DFT results

r2SCAN ΔSCF on r2SCAN+rVV10 geometries predicts that a C atom (bonded to 3 H and Al; one of 2 alike) of intact adsorbed AlMe2Cl on (0001) face of beta-Si3N4 bearing 6.0 OH and 6.0 NH species per square nanometre (surface coverage 0.67 nm⁻²) (remark: not checked against measurements; the surface is metastable, as it has a lower form; a bond of the surface opens) has a ΔE_B(C 1s) relative to gaseous Me2AlCl (reference C bound to 3 H and Al) of -1.98 eV, an initial-state component of the C 1s core-level binding energy shift, referenced to C bonded to 3 H and Al in isolated gas-phase AlMe2Cl of -1.08 eV and a C 1s CLS final-state contribution (ref. C bonded to 3 H and Al, gaseous AlMe2Cl) of -0.90 eV.

PBEsol ΔSCF on r2SCAN+rVV10 geometries gives a C atom (in a molecule with no bond to the surface; bonded to 2 H, O and C; one of 3 alike) of intact adsorbed (3-aminopropyl)triethoxysilane on α-cristobalite SiO2(101) surface with 2.4 OSi(CH3)3 and 2.4 OH groups per nm² (surface coverage 0.61 nm⁻²) (remark: not checked against measurements; one of several forms of this termination) a core-level C 1s binding-energy shift (relative to C bonded to 2 H, O and C in gaseous APTES) of -0.36 eV.

HSE06 ΔSCF predicts that a C atom (bonded to 1 C at 1.29 Å and 2 Si at 1.84 to 1.86 Å; bonded to the added C; 0.7 Å into the amorphous SiO2 from the interface) at interstitial C (charge +2; 1.6 Å into the amorphous SiO2 from the interface) in a stack of SiO2 film on (1-100)-oriented 4H-SiC (remark: atoms' shifts narrowly missed their lab check; one small model of the interface; includes a wider rearrangement of the stack; atoms move off their sites) has a defect-induced shift in the C 1s binding energy of the same atom of 0.08 eV.

r2SCAN ΔSCF on r2SCAN+rVV10 geometries gives a C atom (in C3H10AlN2O; bonded to 3 H and C; one of 2 alike) of the adsorbed product of the step N-AlMe(OiPr)* + N2H4 → N-Al(OiPr)(NHNH2)* + CH4 (earlier: AlMe2(OiPr) monomer binds at N-H and loses Me as CH4) on AlN(10-10), with one NH2 on each top Al and one H on each top N (coverage 1.08 per nm²) (remark: not checked against measurements; the product may have lower forms) a C 1s BE shift from gas-phase Al(CH3)2(OiPr) (reference atom: C bonded to 3 H and C) of -0.97 eV, an initial-state part of the C 1s shift (relative to C bonded to 3 H and C in gaseous AlMe2(OiPr)) of 0.13 eV and a ΔE_FS, final-state contribution to the C 1s BE shift relative to C bonded to 3 H and C in gaseous DMAI of -1.10 eV.